DFT results

## Na2PtO3 [Fddd], -2% biaxial strain in the (001) plane
GGA-PBE results
remark: doubtful
electron effective mass: 1.75 mₑ

## tetragonal NaLiTe [P4/nmm]
GGA-PBE results
electron effective mass: 0.20 mₑ

## rhombohedral NaSbTe₂ [R3̄m], +2.4% uniaxial strain along [0001]
PBE+D3(BJ) results
electron effective mass: 0.13 mₑ

## α-V2O5 [Pmmn], -1.5% biaxial strain in the (100) plane
r²SCAN results
electron effective mass: 2.82 mₑ